Computed values

DFT-r2SCAN gives YLuVAsO8 (I-4m2) a mean electronic relative permittivity of 3.704, a long-wavelength refractive index (mean over directions) of 1.925 and a birefringence (extraordinary less ordinary index) of 0.165.
DFT-PBEsol predicts that rhombohedral AuCs4RbP2 (R-3m) (remark: doubtful) has a mean electronic relative permittivity of 7.336 and a long-wavelength refractive index (mean over directions) of 2.708.
DFT-PBEsol predicts that triclinic SnZn4Ge3N8 (P1) (remark: doubtful) has a mean electronic relative permittivity of 6.520 and a long-wavelength refractive index (mean over directions) of 2.553.
r2SCAN+D3(BJ) predicts that trigonal Na3H2F (P-3m1) has a mean electronic relative permittivity of 2.465, a long-wavelength refractive index (mean over directions) of 1.570 and a birefringence (extraordinary less ordinary index) of -0.040.